DFT results

Within LAK, Ac<sub>2</sub>SeSCl<sub>2</sub> in P-4m2 (remark: doubtful: it includes the strain energy of another functional's geometry) is found to have an excess enthalpy over a mechanical mixture of F-43m AcSCl and F-43m AcSeCl of 3.594 meV/atom.